Computed values

At the PW6B95-D3(BJ)//ωB97X-D3(BJ) level, the product complex of the gas-phase reaction Ti(N(CH3)2)4 + Si(OH)(NH2)3 → Ti(OSi(NH2)3)(N(CH3)2)3 + HN(CH3)2 (singlet; second reactant: a molecular model of a silanol on nitride; surface modeled: silicon nitride) (remark: not checked against measurements) shows a H − H(separated reactants) at 298 K of -124.0 kJ mol⁻¹.
According to r2SCAN+rVV10, an O atom (bonded to C, and to Hf of the surface; O-C 1.28 Å, O-surface Hf 2.22 Å) of intact adsorbed W(CO)6 on (-111)-oriented monoclinic HfO2 after surface hydroxylation (2.3 × 10¹⁴ terminal and 2.3 × 10¹⁴ bridging OH groups/cm²) (adsorbate coverage of 0.76 per nm²) (remark: a bond of the surface opens) has a vertical position with respect to the top non-H surface atom prior to adsorption of 0.6 Å.
According to HSE06 (partly with r2SCAN force constants) + T-matrix and Boltzmann transport, a substitutional B atom in diamond (carbon) (charge state q = 0, spin S = 1/2, defect density 1×10²⁰ cm⁻³) (remark: the same calculation in r2SCAN missed its lab check; leaves out scattering by the defect's spin or reorientation; the change in the bonds probably reaches beyond the atoms calculated; rough, as its electronic state depends on the k-points; the force constants are rough) has a relative lowering of the 300 K lattice thermal conductivity of 46 % and a 300 K thermal resistivity rise due to defects of 0.33 m K/kW.
According to rev-vdW-DF2, the SiCl4 adsorbate on Rh(211) has an adsorption-induced change in zero-point energy of 0.01 eV, a net QTAIM charge on the adsorbate of 0.01 e, a ΔWF on adsorption, 1.07 nm² per adsorbate of -0.71 eV and a largest harmonic frequency of the adsorbed species of 597 cm^-1.